Calculated properties

| Compound | Space group | Case | Method | Result |
|---|---|---|---|---|
| NpCs$_{2}$I$_{4}$Cl$_{2}$ | C2/m | - | r²SCAN+rVV10 | hole effective mass at 14° from [101] 1.6 m0; m$_{h}$* along b 3.0 m0; hole effective mass at 23° from [10$\bar{1}$] 4.0 m0 |
| RbSiAsS$_{4}$ | P2$_{1}$/m | - | r²SCAN+rVV10 | ΔE(VB1–VB2) 0.00 eV |
| Ti$_{2}$MnSbO$_{8}$ | Cmmm | - | r²SCAN + spin-orbit coupling | magnetocrystalline anisotropy energy per unit volume 0.87 MJ/m³; magnetic anisotropy ΔE 0.71 meV per magnetic atom |
| Na5Nd4Ge4O16F | I-4 | - | r2SCAN | volume per atom 13.8 Å3/atom |
| FeMnGe | Pnma | - | r2SCAN | mean Bader effective charge Q$_{B}$ of Mn 0.61 e; mean Bader effective charge Q$_{B}$ of Fe 0.06 e; mean Bader effective charge Q$_{B}$ of Ge -0.66 e |
| Sn$_{2}$InSc | P4/mmm | - | r2SCAN | mean Bader effective charge Q$_{B}$ of Sc 1.43 e; mean Bader effective charge Q$_{B}$ of In -0.24 e; mean Bader effective charge Q$_{B}$ of Sn -0.60 e |
| Y3PtAgAuIn3 | P-6 | - | r2SCAN | N(E$_{F}$) with SOC 0.36 per eV per atom |
| Ga$_{2}$PtI$_{4}$Br$_{4}$ | C2/m | - | r²SCAN+rVV10 | electric field gradient V$_{zz}$ at Ga 7.08 ×10²¹ V/m²; EFG asymmetry parameter η at the Ga site 0.64; Ga quadrupolar coupling constant C$_{Q}$ (absolute value) 29.3 MHz; max. NQR freq. (Ga) 15.6 MHz; electric field gradient V$_{zz}$ at I -62.0 ×10²¹ V/m²; EFG asymmetry parameter η at the I site 0.42 |
| In$_{2}$Ag$_{3}$SbSe$_{6}$ | P$\bar{3}$m1 | 121Sb Mössbauer spectrum | r2SCAN | Sb IS vs. InSb -7.06 mm/s; Sb quadrupole coupling constant -1.45 mm/s; electric field gradient V$_{zz}$ at Sb 3.30 ×10²¹ V/m²; EFG asymmetry parameter η at the Sb site 0.00 |
| Ta$_{2}$Ga$_{2}$Cu$_{3}$CaO$_{12}$ | Pn$\bar{3}$ | - | r2SCAN | Cu-projected spin moment magnitude from a calculation with spin-orbit coupling 0.66 μB |
| CaMgGa2 | Fm-3m | - | HSE06 | calculated band gap 0.00 eV |
| CrMg$_{2}$O$_{4}$ | C2/c | - | r²SCAN+U | electron effective mass for density of states calculations 2.7 m0; conduction band effective density of states N$_{c}$ at 300 K 1.1e+20 per cm³; energy distance to the next-lowest conduction band with the same spin orientation 0.00 eV; energy of the opposite-spin conduction band minimum above the CBM 1.62 eV; hole effective mass 4.0 m0; hole DOS mass m$_{dh}$ 4.3 m0 |
| MnLi$_{4}$GeO$_{6}$ | C2 | - | r²SCAN+U | O 2p electron count per atom (filled states) 5.1; occupied O 2p band center relative to the valence band maximum -2.18 eV |
| AlNiGd | P$\bar{6}$2m | - | r2SCAN | elastic constant C$_{11}$ 133 GPa; elastic constant C$_{12}$ 60.2 GPa; elastic constant C$_{13}$ 82.7 GPa; elastic constant C$_{33}$ 134 GPa; elastic constant C$_{44}$ 55.0 GPa |
| Zn$_{4}$Au$_{4}$Pd$_{3}$ | Immm | - | r2SCAN | ρλ figure of merit along the worst transport axis 13.7 ×10⁻¹⁶ Ω m² |
| Zn$_{4}$Ir$_{4}$La$_{3}$ | Immm | - | r2SCAN | average Bader volume of La 20.2 Å3; average Bader volume of Ir 25.0 Å3; average Bader volume of Zn 14.1 Å3 |
| ordered Au$_{2}$Ga$_{0.5}$Al$_{0.5}$ | P2$_{1}$/c | - | r2SCAN | lightness (L*) 85; CIELAB a* 1; CIELAB b* 0.00; chroma C* 1 |
| ZrSeS | P3m1 | - | r²SCAN+rVV10 | electron effective mass for density of states calculations 2.0 m0; conduction band effective density of states N$_{c}$ at 300 K 7.4e+19 per cm³; energy separation to the next conduction band 2.08 eV; hole effective mass 0.58 m0; hole DOS mass m$_{dh}$ 1.6 m0; effective DOS N$_{v}$ (T = 300 K) 5.1e+19 per cm³ |
| Pt$_{12}$RhMn$_{3}$ | P4/mmm | - | r2SCAN | average Bader volume of Mn 9.5 Å3; average Bader volume of Rh 13.4 Å3; average Bader volume of Pt 16.5 Å3 |
| C13H12CuN2O8 | P-1 | - | r²SCAN+rVV10 | C 2p electron count per atom (filled states) 2.5; occupied C 2p band center relative to the valence band maximum -5.47 eV; O 2p electron count per atom (filled states) 4.8; occupied O 2p band center relative to the valence band maximum -3.83 eV |
| V4GaSnC2 | P-6m2 | - | r2SCAN | formation energy from the elements -0.46 eV per atom |
| Tb(HSeO$_{3}$)(SeO$_{3}$)·2H$_{2}$O | P2$_{1}$2$_{1}$2$_{1}$ | - | r²SCAN+rVV10 | hole DOS mass m$_{dh}$ 7.3 m0; effective DOS N$_{v}$ (T = 300 K) 4.9e+20 per cm³; ΔE(VB1–VB2) 0.00 eV |
| MgLa$_{2}$Sb$_{4}$ | P$\bar{4}$m2 | 121Sb Mössbauer spectrum | r²SCAN+rVV10 | mean isomer shift δ with respect to InSb 0.07 mm/s |
| CrZrVO6 (chromium zirconium vanadium oxide) | P4_2nm, #102 | - | r²SCAN+U | volume per atom 10.8 Å3/atom |